Calculated properties

* clean TiN(100), reaction Ru(tmm)(CO)3 → Ru(tmm)(CO)2* + CO* (Ru(tmm)(CO)3 = tricarbonyl(trimethylenemethane)ruthenium) at a full inhibitor layer of methanesulfonic acid (bound by MeSO3H → CH3SO3* + ½ H2; 5.6 per nm²), at a gas pressure of 10 Pa, in a 1.78 nm² simulation cell: transition-state theory on optB88-vdW//r2SCAN+rVV10 (remark: not checked against measurements; a surface atom is drawn up, over an unknown barrier; from a constrained structure, not a true saddle; its electronic state is in doubt; with estimated vibrations) log10 of the first-order rate constant for reaction of the adsorbed species, in s⁻¹, at 250 °C -45.7
* clean ruthenium (0001) surface, reaction Hf(NMe2)4 → Hf(NMe2)3* + NMe2* (Hf(NMe2)4 = tetrakis(dimethylamido)hafnium) at a full inhibitor layer of (dimethylamino)dimethyl(octyl)silane (bound by SiMe2(nOct)(NMe2) → SiC12H28N* + ½ H2; 1.9 per nm²), less one molecule per cell,, at a gas pressure of 10 Pa, in a 1.57 nm² simulation cell: transition-state theory on optB88-vdW//r2SCAN+rVV10 (remark: not checked against measurements; the reference layer relaxed to a lower form; with estimated vibrations) log10 of the first-order rate constant for reaction of the adsorbed species, in s⁻¹, at 250 °C -8.1
* dried amorphous SiO₂ surface exposing strained Si sites (free OH density 1.4 nm⁻²), reaction [C2H6N]* + Ru(tmm)(CO)3 → [C2H6N]Ru(tmm)(CO)2* + CO (Ru(tmm)(CO)3 = tricarbonyl(trimethylenemethane)ruthenium) at a full inhibitor layer of (dimethylamino)trimethylsilane (bound by SiMe3(NMe2) → SiC3H9* + C2H6N*; 0.7 per nm²), at a gas pressure of 10 Pa, in a 1.45 nm² simulation cell: transition-state theory on ωB97M-V//r2SCAN+rVV10 (remark: not checked against measurements; an unconfirmed saddle; one patch of a glass that a learned potential made; the slab has a lower form; with estimated vibrations) log10 of the first-order rate constant for reaction of the adsorbed species, in s⁻¹, at 250 °C -8.0
* OH-terminated amorphous HfO₂ (6.7 OH nm⁻²), reaction O-H* + HfCl4 → O-HfCl3* + HCl at a full inhibitor layer of CF3C2H4SH (bound by CF3C2H4SH + OH* → C3H4SF3* + H2O; 3.3 per nm²), at a gas pressure of 10 Pa, in a 1.19 nm² simulation cell: transition-state theory on HSE06-D3(BJ)//r2SCAN+rVV10 (remark: not checked against measurements; an unconfirmed saddle; one patch of a glass that a learned potential made; with estimated vibrations) log10 of the first-order rate constant for reaction of the adsorbed species, in s⁻¹, at 250 °C 9.4, log10(k_−1/s⁻¹) for the reverse step at 250 °C 10.7, log10 of the reaction probability per surface collision at 250 °C 0.0
* model native oxide of W: a-WO₃, 4.1 OH nm⁻², reaction [C2H3O2]* + MoCl5 → Cl* + [C2H3O2]MoCl4 at a full inhibitor layer of acetic acid (bound by AcOH + OH* → C2H3O2* + H2O; 3.4 per nm²), at a gas pressure of 10 Pa, in a 1.46 nm² simulation cell: transition-state theory on optB88-vdW//r2SCAN+rVV10 (remark: not checked against measurements; from a constrained structure, not a true saddle; one patch of a glass that a learned potential made; with estimated vibrations) log10 of the first-order rate constant for reaction of the adsorbed species, in s⁻¹, at 400 °C -1.0
* clean tungsten (110) surface, reaction Si2Cl6 → Si2Cl5* + Cl* at a full inhibitor layer of butanethiol (bound by BuSH → C4H9S* + ½ H2; 6.1 per nm²), at a gas pressure of 10 Pa, in a 1.48 nm² simulation cell: transition-state theory on rev-vdW-DF2//r2SCAN+rVV10 (remark: not checked against measurements; from a constrained structure, not a true saddle; the inhibitors move aside, over an unknown barrier; with estimated vibrations) log10 of the first-order rate constant for reaction of the adsorbed species, in s⁻¹, at 400 °C -39.9
* model of the native oxide film on cobalt, wurtzite CoO(0001) with bridging OH at a surface density of 5.7 nm⁻², reaction HfCl4 → HfCl3* + Cl* at a full inhibitor layer of (dimethylamino)trimethylsilane (bound by SiMe3(NMe2) + H* → SiC3H9* + C2H7N; 2.8 per nm²), at a gas pressure of 10 Pa, in a 1.40 nm² simulation cell: transition-state theory on rev-vdW-DF2//r2SCAN+rVV10 (remark: not checked against measurements; this method nearly closes the oxide's gap; with estimated vibrations) log10 of the first-order rate constant for reaction of the adsorbed species, in s⁻¹, at 250 °C -3.9
* amorphous Si₃N₄ film surface with NH₂ and NH site densities of 4.3 and 4.3 nm⁻², respectively, reaction [C6H5O]* + HfCl4 → Cl* + [C6H5O]HfCl3 at a full inhibitor layer of phenol (bound by phenol → C6H5O* + H*; 1.7 per nm²), less one molecule per cell,, at a gas pressure of 10 Pa, in a 1.16 nm² simulation cell: transition-state theory on rev-vdW-DF2//r2SCAN+rVV10 (remark: not checked against measurements; an unconfirmed saddle; its edge-sharing tetrahedra may be unusually reactive; one patch of a glass that a learned potential made; the slab has a lower form; with estimated vibrations) log10 of the first-order rate constant for reaction of the adsorbed species, in s⁻¹, at 250 °C -8.2
* clean copper (111) surface, reaction Ru(tmm)(CO)3 → Ru(CO)3* + tmm* (Ru(tmm)(CO)3 = tricarbonyl(trimethylenemethane)ruthenium) at a full inhibitor layer of isopropanol (bound by iPrOH → C3H7O* + ½ H2; 3.4 per nm²), less one molecule per cell,, at a gas pressure of 10 Pa, in a 1.48 nm² simulation cell: transition-state theory on rev-vdW-DF2//r2SCAN+rVV10 (remark: not checked against measurements; from a constrained structure, not a true saddle; the inhibitors move aside, over an unknown barrier; the top may be a constrained point on the way into the layer; with estimated vibrations) log10 of the first-order rate constant for reaction of the adsorbed species, in s⁻¹, at 250 °C 10.5, log10(k_−1/s⁻¹) for the reverse step at 250 °C 7.3, log10 of the site-normalized forward reaction rate in s⁻¹ at 250 °C, treating the reaction as irreversible -5.0
* Si(100)-(2×1), with one H on each dimer atom, carrying the product of Ru(dmbd)(CO)3 → Ru(dmbd)(CO)2* + CO, reaction Ru(dmbd)(CO)2* + H2 → Ru(dmbd)(CO)(H2)* + CO, at a gas pressure of 10 Pa, in a 1.18 nm² simulation cell: transition-state theory on rev-vdW-DF2//r2SCAN+rVV10 (remark: not checked against measurements; other bonds change too) log10 of the first-order rate constant for reaction of the adsorbed species, in s⁻¹, at 250 °C -6.7
* disordered RuO2 layer on Ru(0001), with 3.8 OH per nm² (a model of ruthenium's native oxide), reaction HfCp(OMe)3 → Hf(C5H5)(OMe)2* + OMe* (HfCp(OMe)3 = (cyclopentadienyl)trimethoxohafnium), 1.57 nm² cell, gas at 10 Pa: transition-state theory on optB88-vdW//r2SCAN+rVV10 (remark: r2SCAN+rVV10 missed its lab check on sticking probabilities; includes a change of the surface's moments; includes a rearrangement of the surface; its electronic state is in doubt; one patch of a glass that a learned potential made; the saddle may be that of another motion; with estimated vibrations) log10 of the first-order rate constant for reaction of the adsorbed species, in s⁻¹, at 250 °C -2.2
* Si₀.₅Ge₀.₅(100)(2×1) at 1 ML H coverage (one H on each dimer atom), reaction Si-H* + SiCl4 → Si-Cl* + SiHCl3, at a gas pressure of 10 Pa, in a 1.22 nm² simulation cell: transition-state theory on rev-vdW-DF2//r2SCAN+rVV10 (remark: this method missed its lab check on sticking probabilities; one random arrangement of the alloy; with estimated vibrations) log10 of the first-order rate constant for reaction of the adsorbed species, in s⁻¹, at 250 °C -2.0
* amorphous Ta₂O₅ with 4.7 OH/nm² after Mo(cht)(CO)₃ → Mo(cht)(CO)₂* + CO, reaction Mo(cht)(CO)2* + H2 → MoH(CO)2(cht·H)* (with further changes of bonds), at a gas pressure of 10 Pa, in a 1.27 nm² simulation cell: transition-state theory on optB88-vdW//r2SCAN+rVV10 (remark: not checked against measurements; a higher saddle may lie on the way; one patch of a glass that a learned potential made; other bonds change too; the slab has a lower form) log10 of the first-order rate constant for reaction of the adsorbed species, in s⁻¹, at 250 °C -4.9
* bare Mo(110), reaction MoO2Cl2 → MoO2Cl* + Cl* at a full inhibitor layer of CF3C2H4SH (bound by CF3C2H4SH → C3H4SF3* + ½ H2; 5.9 per nm²), less one molecule per cell,, 1.54 nm² cell, gas at 10 Pa: transition-state theory on rev-vdW-DF2//r2SCAN+rVV10 (remark: not checked against measurements; from a constrained structure, not a true saddle; the rate leaves out the wait in a deeper state, so may be far too fast; the reference layer relaxed to a lower form; the top may be a constrained point on the way into the layer; the top of the way in, as none of the reaction's own was located; with estimated vibrations) log10 of the first-order rate constant for reaction of the adsorbed species, in s⁻¹, at 400 °C 6.2